DFT results

Formula; System; Functional; Remark; Interatomic O-Mg distance in the activated complex (bond made by the reaction) [angstrom]; Interatomic H-Cl distance in the activated complex (bond made by the reaction) [angstrom]; r(H-O) at the TS, bond broken [angstrom]; r‡(Cl-Mg), shorter of two cleaved bonds [angstrom]; Cl-Mg interatomic distance at the saddle point, longer of two bonds the reaction breaks [angstrom]; Lower bound on the imaginary-mode wavenumber of the transition state [1/cm]
MgCl₂(101̄4) slab; ligand transfer Cl* + Hacac → acac* + HCl, which hands acac to a top Mg atom (originally bonded to 5 Cl), surface unit cell of 1.56 nm²; r2SCAN+rVV10; the saddle may be that of another motion; 1.97; 1.29; 3.33; 2.62; 3.63; 82